Simulation summary

(103)[010] symmetric tilt GB of C11b WSi2 with an interstitial N solute, lowest-energy interstitial site, one solute atom per 1.00 nm² / r2SCAN (remark: not checked against measurements) / segregation energy from an interstitial site in bulk WSi2 (negative if bound): -1.51 eV